HSE06 run on interstitial C near the SiO2/4H-SiC interfaces on both polar faces, interface 2 between 4H-SiC (C face, (000-1)) and amorphous SiO2, 2.2 Å into the SiO2, bonded to 2 O + 1 Si at charge +2, to 1 O + 2 Si at charge -2 (remark: one site in one model; a metastable level; includes a wider rearrangement of the stack; this method missed its lab check) finished: vertical transition level for charge +1 to 0 above the VBM of 4H-SiC = 1.56 eV, structural relaxation energy after vertical charging, q = +1 to q = 0 = 0.87 eV, vertical transition level for charge 0 to +1 above the VBM of 4H-SiC = 0.10 eV, structural relaxation energy after vertical charging, q = 0 to q = +1 = 0.59 eV, ΔQ = (Σ m_i ΔR_i²)^½ between charge states +1 and 0 = 1.2 amu^½ Å